Relaxed structures from a DFT study of Mg on In's site at the In core of the 30° Shockley partial in InP (F-43m)

They can include metastable forms and reference structures, such as a clean host or a free molecule. Learned potentials proposed many of the starting structures, and made any amorphous part.

The defect in the dipole's cell (In287MgP288, charge +3), relaxed in r2SCAN:
576
Lattice="22.3452 -20.4671 0.9988 21.172 20.4671 -0.9253 0 0 16.707" pbc="T T T"
P 13.007 9.78 -0.395
In 15.431 10.63 -0.279
In 29.911 10.643 -0.337
P 15.458 13.2 -0.268
P 17.895 6.39 -0.218
P 25.144 6.378 -0.173
In 20.31 7.231 -0.179
In 27.537 7.245 -0.226
P 20.283 9.786 -0.208
P 27.513 9.79 -0.247
In 22.694 10.634 -0.199
P 22.696 13.189 -0.174
In 17.886 14.044 -0.191
In 25.101 14.041 -0.204
P 22.811 2.968 -0.081
In 17.968 3.839 -0.14
In 25.202 3.828 -0.095
P 17.95 16.604 -0.112
P 25.125 16.594 -0.13
In 20.379 17.474 -0.085
In 15.863 0.444 0.046
P 13.525 -0.477 0.144
P 27.803 -0.455 0.092
P 20.554 -0.427 0.062
In 22.956 0.418 0.062
In 30.15 0.475 0.083
P 18.301 -3.824 0.211
P 25.577 -3.844 0.227
In 20.707 -2.979 0.184
In 13.55 -3.03 0.293
In 27.991 -3.014 0.283
P 30.518 -7.254 0.411
P 32.958 -3.793 0.417
In 11.177 -6.558 0.478
In 32.937 -6.387 0.51
P 11.227 -4.046 0.49
P 8.741 -7.286 0.617
In 6.344 -3.006 0.73
In 35.404 -3.009 0.773
P 6.386 -0.444 0.862
In 4.051 0.467 0.973
P 35.671 -0.465 1.065
P 42.92 -0.432 1.056
In 40.52 0.421 1.145
P 4.405 3 1.23
In 6.859 3.825 1.299
P 6.92 6.382 1.421
In 36.022 3.941 1.513
P 35.984 6.474 1.535
P 9.971 -0.635 1.627
In 33.571 0.669 1.642
In 9.359 7.189 1.624
P 11.893 2.919 1.72
P 33.583 3.158 1.729
In 31.146 7.302 1.737
P 31.138 9.837 1.741
In 11.794 10.646 1.677
P 14.245 6.379 1.773
P 16.652 9.788 1.819
In 26.306 10.638 1.849
In 14.303 3.822 1.853
In 28.787 3.867 1.931
P 21.525 6.38 1.918
P 28.762 6.41 1.858
In 16.667 7.228 1.858
In 23.93 7.232 1.914
P 23.903 9.784 1.888
In 19.072 10.634 1.877
P 19.089 13.193 1.898
P 26.303 13.189 1.871
In 21.504 14.048 1.921
P 19.187 2.978 1.971
P 26.421 2.969 2
In 21.594 3.827 1.996
P 21.559 16.606 1.998
In 23.972 17.471 1.982
In 12.243 0.409 2.145
In 21.935 -16.616 2.225
P 16.958 -0.422 2.196
P 24.19 -0.443 2.158
P 31.405 -0.433 2.199
In 19.358 0.431 2.155
In 26.575 0.421 2.159
P 19.523 -17.481 2.271
P 22.007 -14.058 2.321
In 24.425 -13.211 2.334
In 21.999 -6.388 2.347
P 21.933 -3.833 2.278
In 17.107 -2.974 2.305
In 24.342 -2.996 2.298
In 17.227 -13.163 2.381
P 24.446 -10.65 2.372
P 17.208 -10.617 2.415
In 19.621 -9.779 2.37
In 26.867 -9.815 2.424
P 19.587 -7.227 2.358
P 26.859 -7.249 2.4
In 14.756 -6.391 2.443
P 14.713 -3.839 2.407
P 29.247 -3.841 2.396
In 29.28 -6.416 2.481
In 9.96 -3.098 2.471
In 31.671 -3.009 2.461
P 31.726 -10.7 2.573
In 12.378 -9.797 2.56
P 12.359 -7.255 2.603
P 34.164 -7.239 2.619
In 7.532 -6.433 2.712
In 36.594 -6.397 2.809
P 7.557 -3.885 2.768
In 7.816 0.428 2.795
P 36.647 -3.828 2.872
In 39.104 -2.962 2.972
P 2.958 -0.438 3.078
In 0.569 0.433 3.118
P 39.245 -0.424 3.161
Mg 36.918 0.476 3.175
P 8.134 2.925 3.372
P 37.123 2.975 3.551
In 34.791 7.296 3.647
In 10.592 3.716 3.748
P 10.584 6.301 3.734
In 32.336 3.957 3.833
P 32.372 6.481 3.808
In 13.001 7.2 3.843
P 13.007 9.777 3.783
In 29.924 10.67 3.837
In 27.544 7.255 3.948
P 27.525 9.803 3.929
In 15.43 10.63 3.896
P 15.455 13.198 3.902
P 15.53 2.971 3.979
P 30.002 3.008 4.025
In 17.953 3.821 4.042
P 17.888 6.378 3.959
P 25.151 6.385 4.003
In 20.304 7.228 3.999
P 20.284 9.785 3.969
In 22.696 10.639 3.978
P 22.711 13.198 4.001
In 17.881 14.043 3.984
In 25.12 14.058 3.972
P 25.184 16.617 4.045
P 22.819 2.972 4.094
In 25.209 3.835 4.08
P 17.938 16.602 4.056
In 20.362 17.468 4.093
P 20.597 -0.433 4.234
In 15.666 0.428 4.245
In 22.986 0.423 4.237
P 23.127 -17.477 4.307
In 25.55 -16.617 4.324
P 27.792 -0.455 4.269
In 30.139 0.476 4.251
In 18.324 -16.589 4.365
P 25.626 -14.06 4.426
In 20.815 -13.189 4.415
P 23.213 -7.236 4.443
In 18.382 -6.385 4.45
P 18.323 -3.833 4.386
P 25.573 -3.844 4.404
In 20.724 -2.985 4.362
P 13.226 -0.431 4.37
P 18.404 -14.035 4.455
In 28.052 -13.221 4.5
P 28.086 -10.657 4.523
P 20.82 -10.633 4.456
In 16.009 -9.782 4.516
In 23.235 -9.794 4.457
P 15.978 -7.236 4.514
In 25.63 -6.406 4.477
In 13.478 -2.98 4.474
In 27.988 -3.013 4.458
P 13.604 -10.639 4.611
In 30.513 -9.824 4.641
P 30.524 -7.244 4.588
P 32.972 -3.773 4.591
In 32.944 -6.371 4.681
In 11.114 -6.346 4.665
P 11.058 -3.759 4.682
P 8.735 -7.251 4.793
In 6.43 -2.999 4.898
In 35.422 -2.973 4.961
P 6.724 -0.44 4.988
In 4.278 0.426 5.119
P 35.67 -0.41 5.229
P 42.86 -0.44 5.248
In 40.471 0.426 5.236
P 4.441 2.979 5.396
In 6.882 3.809 5.456
In 36.014 3.962 5.608
P 6.931 6.373 5.584
P 35.981 6.489 5.731
In 33.556 0.671 5.849
In 9.363 7.191 5.792
P 11.844 2.885 5.928
P 33.587 3.162 5.91
In 31.144 7.303 5.904
P 31.137 9.839 5.912
In 11.795 10.649 5.851
In 14.275 3.792 6.042
P 14.232 6.357 5.954
P 28.761 6.411 6.034
In 16.656 7.217 6.033
P 16.648 9.78 5.993
In 26.304 10.634 6.023
P 19.193 2.978 6.144
In 28.784 3.868 6.107
P 21.527 6.38 6.093
In 23.931 7.231 6.088
P 23.901 9.782 6.064
In 19.069 10.63 6.052
P 19.089 13.191 6.071
P 26.297 13.183 6.053
In 21.506 14.047 6.093
In 23.978 17.48 6.141
P 26.418 2.969 6.179
In 21.598 3.828 6.169
P 21.565 16.606 6.165
P 16.977 -0.431 6.293
P 24.187 -0.442 6.347
In 19.369 0.43 6.292
In 26.573 0.422 6.342
P 19.519 -17.485 6.425
In 21.928 -16.613 6.398
P 31.388 -0.432 6.373
P 22.003 -14.056 6.496
In 24.419 -13.202 6.511
P 24.445 -10.643 6.548
P 19.587 -7.225 6.543
In 21.999 -6.388 6.528
P 14.713 -3.848 6.533
P 21.934 -3.832 6.464
In 17.105 -2.981 6.461
In 24.343 -2.996 6.478
In 17.227 -13.159 6.553
P 17.209 -10.614 6.602
In 19.622 -9.777 6.55
In 26.867 -9.811 6.603
P 26.86 -7.246 6.577
In 14.761 -6.399 6.6
P 29.247 -3.84 6.571
In 31.671 -3.006 6.63
In 12.107 0.403 6.566
P 31.727 -10.698 6.746
In 12.378 -9.803 6.691
P 12.361 -7.262 6.691
In 29.281 -6.415 6.657
P 34.162 -7.235 6.794
In 7.527 -6.447 6.903
In 9.926 -3.097 6.912
In 36.596 -6.414 6.983
P 7.528 -3.903 6.989
P 36.648 -3.84 7.047
In 39.097 -3.004 7.149
P 2.982 -0.425 7.172
In 0.585 0.439 7.241
In 7.678 0.444 7.22
P 39.284 -0.441 7.347
In 36.928 0.482 7.339
P 8.09 2.962 7.574
P 9.932 -0.626 7.737
P 37.108 3.016 7.693
In 34.778 7.334 7.826
In 10.561 3.737 7.944
P 10.575 6.316 7.912
In 32.331 3.979 7.995
P 32.367 6.5 7.986
In 12.997 7.204 8.019
P 13.007 9.781 7.957
In 29.911 10.643 8.015
P 17.896 6.39 8.134
In 27.537 7.245 8.126
P 20.283 9.786 8.145
P 27.513 9.79 8.107
In 15.433 10.628 8.072
P 15.461 13.199 8.079
In 25.102 14.04 8.149
P 15.559 2.976 8.153
P 30.004 3.014 8.202
In 17.969 3.839 8.213
P 25.144 6.379 8.181
In 20.311 7.231 8.174
In 22.695 10.634 8.154
P 22.697 13.188 8.178
In 17.889 14.043 8.159
P 17.953 16.608 8.234
P 25.126 16.593 8.223
P 22.811 2.969 8.273
In 25.202 3.829 8.258
In 20.385 17.472 8.267
P 27.796 -0.454 8.448
P 20.554 -0.427 8.416
In 15.864 0.444 8.4
In 22.957 0.418 8.416
In 30.139 0.482 8.429
P 23.134 -17.475 8.473
In 18.359 -16.607 8.525
In 25.562 -16.618 8.483
In 20.707 -2.979 8.538
P 13.525 -0.477 8.497
P 18.399 -14.051 8.627
P 25.63 -14.061 8.592
In 20.812 -13.197 8.591
P 20.821 -10.641 8.633
In 23.236 -9.798 8.636
P 23.216 -7.239 8.62
In 18.37 -6.377 8.628
P 18.301 -3.823 8.565
P 25.578 -3.844 8.581
In 13.55 -3.03 8.646
In 27.992 -3.013 8.635
In 28.06 -13.233 8.668
P 28.088 -10.665 8.698
In 15.996 -9.769 8.694
P 15.96 -7.22 8.696
In 25.632 -6.406 8.654
P 13.578 -10.594 8.793
In 30.514 -9.829 8.817
P 30.523 -7.247 8.764
In 11.177 -6.558 8.832
P 11.227 -4.046 8.843
P 32.968 -3.774 8.767
In 32.943 -6.376 8.859
P 8.741 -7.286 8.97
In 6.345 -3.006 9.083
In 35.423 -3.013 9.131
P 6.387 -0.444 9.215
In 4.053 0.467 9.326
P 35.692 -0.432 9.434
P 42.911 -0.432 9.412
In 40.517 0.436 9.446
P 4.405 3 9.583
In 6.859 3.826 9.652
In 35.997 3.95 9.801
P 6.92 6.383 9.775
P 35.983 6.477 9.887
P 9.972 -0.635 9.981
In 33.553 0.682 10.01
In 9.359 7.189 9.977
In 11.794 10.644 10.029
P 11.894 2.92 10.074
P 33.574 3.165 10.077
P 14.246 6.379 10.126
In 31.142 7.306 10.089
P 31.137 9.84 10.096
In 14.303 3.822 10.206
P 28.76 6.411 10.213
In 16.668 7.227 10.211
P 16.653 9.788 10.171
P 23.903 9.784 10.242
In 19.072 10.633 10.23
In 26.306 10.638 10.202
P 26.303 13.189 10.225
P 19.187 2.979 10.325
In 28.784 3.869 10.285
P 21.525 6.38 10.272
In 23.93 7.232 10.267
P 19.09 13.194 10.25
In 21.506 14.046 10.274
In 23.975 17.471 10.335
P 26.419 2.969 10.355
In 21.594 3.827 10.35
P 21.561 16.605 10.351
P 16.958 -0.422 10.55
P 24.189 -0.443 10.514
P 31.399 -0.436 10.549
In 12.243 0.409 10.499
In 19.358 0.431 10.509
In 26.574 0.422 10.516
P 19.524 -17.478 10.607
In 21.944 -16.615 10.572
P 21.933 -3.833 10.632
P 22.005 -14.058 10.672
In 17.229 -13.165 10.725
In 24.425 -13.211 10.686
P 24.446 -10.65 10.725
In 19.621 -9.78 10.722
P 19.587 -7.228 10.711
In 21.998 -6.389 10.7
P 29.249 -3.84 10.749
In 17.107 -2.974 10.659
In 24.342 -2.996 10.652
P 17.208 -10.62 10.768
In 26.867 -9.814 10.777
P 26.86 -7.248 10.753
In 14.756 -6.391 10.798
In 29.281 -6.416 10.834
P 14.713 -3.839 10.762
In 9.96 -3.098 10.825
In 31.674 -3.013 10.813
P 31.725 -10.699 10.926
In 12.377 -9.795 10.916
P 12.358 -7.253 10.959
P 34.161 -7.239 10.971
In 7.533 -6.433 11.065
P 7.558 -3.885 11.121
In 7.817 0.427 11.149
In 36.596 -6.422 11.16
P 36.648 -3.844 11.225
In 39.098 -3.012 11.325
P 2.955 -0.437 11.43
P 39.296 -0.446 11.524
In 0.568 0.438 11.469
In 36.953 0.493 11.549
P 8.134 2.925 11.726
P 37.11 3.026 11.878
In 34.789 7.292 12.001
In 10.592 3.716 12.101
P 10.584 6.301 12.088
P 13.007 9.776 12.136
In 32.328 3.966 12.185
P 32.369 6.486 12.162
In 13.001 7.199 12.197
In 29.922 10.671 12.192
P 15.53 2.971 12.333
P 17.888 6.378 12.313
In 27.542 7.256 12.303
P 20.284 9.785 12.322
P 27.524 9.804 12.283
In 15.431 10.624 12.25
In 22.696 10.639 12.331
P 15.457 13.194 12.257
In 17.884 14.037 12.339
In 25.12 14.058 12.326
P 22.819 2.972 12.449
P 30 3.006 12.379
In 17.953 3.821 12.396
In 25.208 3.835 12.435
P 25.15 6.385 12.357
In 20.304 7.228 12.353
P 22.711 13.197 12.355
P 17.94 16.601 12.415
P 25.185 16.617 12.399
In 20.368 17.462 12.447
P 27.796 -0.456 12.624
P 20.596 -0.434 12.588
In 15.666 0.428 12.599
In 22.985 0.423 12.592
In 30.144 0.475 12.611
P 23.126 -17.474 12.66
In 18.362 -16.595 12.71
In 25.552 -16.616 12.677
P 18.323 -3.834 12.74
In 20.723 -2.985 12.715
P 13.226 -0.431 12.724
P 25.625 -14.059 12.779
P 18.397 -14.042 12.806
In 20.814 -13.194 12.768
P 20.817 -10.638 12.809
In 23.234 -9.796 12.81
P 23.212 -7.238 12.796
In 18.382 -6.386 12.803
In 25.629 -6.407 12.83
P 25.573 -3.845 12.757
In 13.477 -2.98 12.828
In 27.988 -3.014 12.812
In 28.051 -13.222 12.854
P 28.085 -10.657 12.877
In 16.01 -9.785 12.869
P 15.978 -7.239 12.868
P 30.523 -7.245 12.941
P 32.971 -3.776 12.947
P 13.604 -10.643 12.966
In 30.513 -9.826 12.995
In 32.945 -6.378 13.038
In 11.113 -6.345 13.02
P 11.058 -3.759 13.037
P 8.734 -7.25 13.148
In 6.431 -3 13.251
In 35.426 -3.018 13.315
P 6.725 -0.44 13.34
In 4.278 0.426 13.47
P 35.704 -0.438 13.608
P 42.863 -0.443 13.597
In 40.487 0.44 13.646
P 4.44 2.979 13.75
In 6.881 3.809 13.81
P 6.93 6.372 13.937
In 36 3.948 14.007
P 35.985 6.475 14.079
In 9.362 7.189 14.145
In 33.567 0.672 14.209
In 11.794 10.644 14.205
P 11.843 2.885 14.281
P 33.577 3.158 14.261
P 14.232 6.356 14.308
In 31.141 7.304 14.262
P 16.647 9.78 14.349
P 31.136 9.839 14.266
In 14.275 3.792 14.396
P 21.526 6.38 14.447
P 28.76 6.409 14.388
In 16.656 7.217 14.388
In 23.93 7.231 14.443
P 23.901 9.782 14.418
In 19.068 10.629 14.406
In 26.303 10.634 14.377
P 19.089 13.19 14.427
P 26.297 13.183 14.407
In 21.506 14.047 14.447
P 19.192 2.978 14.498
P 26.419 2.969 14.532
In 21.597 3.828 14.523
In 28.786 3.867 14.465
P 21.565 16.605 14.521
In 23.978 17.48 14.495
P 16.976 -0.432 14.647
In 19.369 0.43 14.645
P 24.189 -0.442 14.7
P 31.404 -0.44 14.727
In 26.575 0.421 14.697
P 19.517 -17.475 14.789
In 21.936 -16.61 14.755
P 21.934 -3.834 14.817
In 17.105 -2.982 14.814
In 24.342 -2.997 14.831
P 22.001 -14.054 14.851
In 17.231 -13.166 14.913
In 24.418 -13.202 14.865
P 24.443 -10.644 14.901
In 19.621 -9.78 14.904
P 19.586 -7.227 14.896
P 26.858 -7.247 14.93
In 21.998 -6.39 14.882
P 14.713 -3.849 14.887
P 29.246 -3.842 14.924
In 12.107 0.403 14.92
P 17.208 -10.62 14.955
In 12.378 -9.805 15.046
In 26.866 -9.812 14.957
P 12.361 -7.264 15.044
In 14.761 -6.4 14.953
In 29.28 -6.417 15.012
In 31.671 -3.018 14.994
P 31.726 -10.7 15.1
P 34.161 -7.241 15.15
In 7.526 -6.447 15.258
In 36.596 -6.423 15.34
P 7.527 -3.902 15.343
In 9.926 -3.097 15.266
P 36.647 -3.851 15.406
In 39.096 -3.009 15.512
P 2.984 -0.425 15.522
In 0.588 0.439 15.597
In 7.677 0.444 15.574
P 39.295 -0.448 15.723
In 36.944 0.477 15.759
P 8.089 2.962 15.927
P 9.931 -0.626 16.09
P 37.11 3.014 16.072
In 34.782 7.324 16.182
In 10.56 3.736 16.297
P 10.575 6.316 16.266
P 32.368 6.495 16.337
In 32.337 3.974 16.37
In 12.996 7.204 16.373
P 15.559 2.976 16.506
P 30.007 3.009 16.554
P 23.132 -17.474 16.83
In 25.56 -16.619 16.837
In 18.36 -16.608 16.903
P 25.629 -14.062 16.945
P 18.398 -14.052 16.988
In 20.812 -13.197 16.95
In 28.058 -13.235 17.021
P 20.82 -10.641 16.987
In 15.996 -9.771 17.048
In 23.235 -9.798 16.99
P 15.96 -7.222 17.048
P 23.215 -7.24 16.974
In 18.37 -6.378 16.982
In 25.631 -6.406 17.008
P 28.085 -10.668 17.051
P 13.58 -10.601 17.143
In 30.511 -9.834 17.171
